First-principles data

1. amorphous-phase InGaZnO4, Ga atom (bonded to 4 O; 3.12 Å from the defect) at an O vacancy holding two H (charge 0; as two H on metals; the missing O was bonded to 3 In and 1 Zn; nearest metals Zn at 1.9 Å, In at 2.2 Å, In at 2.2 Å, In at 2.3 Å and Zn at 3.0 Å): HSE06 on r2SCAN geometries (remark: such values missed their lab check; a learned potential made the glass) C_Q (e²qQ/h) of ⁷¹Ga 9.6 MHz